Computed values

211 MAX phase Nb<sub>2</sub>AlC | PBEsol | average volume per atom 14.3 Å³ per atom